Calculated properties

Q: What does r²SCAN give for Ni₅B₃ (space group #140)?
A: The interband ε2 (0.5 eV) is 83, the interband ε2 (0.75 eV) is 54, the interband ε2 (1 eV) is 52, the interband ε2 (1.25 eV) is 38, the interband ε2 (1.5 eV) is 30 and the interband ε2 (2 eV) is 17.

Q: What does r²SCAN give for Sc3Pd2Ag (space group P4/mmm)?
A: The field gradient Vzz (Pd) is -1.05 ×10²¹ V/m², the field gradient's asymmetry (Pd) is 0.00, the quadrupole coupling size (Pd) is 16.8 MHz, the highest NQR line (Pd) is 5.05 MHz, the field gradient Vzz (Ag) is 1.09 ×10²¹ V/m² and the field gradient's asymmetry (Ag) is 0.00.

Q: What does r2SCAN+rVV10 give for BaZnBi₂ (space group #129)?
A: The interband ε2 (3 eV) is 16 and the interband ε2 (5 eV) is 8.1.

Q: What does r²SCAN give for La₃Ge₃Si (space group #44)?
A: The resistivity times mean free path along worst axis is 47.6 ×10⁻¹⁶ Ω m².